Computed values

r²SCAN+D3(BJ) run on V5Sn (Cmmm), (100) surface, 4.3 Å film finished: surface energy = 2.58 J/m^2
r²SCAN+rVV10 run on Rh8Pd(110) surface (I4/mmm), thickness t = 11.4 Å (remark: doubtful: it includes the strain energy of another functional's geometry) finished: surface energy = 3.05 J/m^2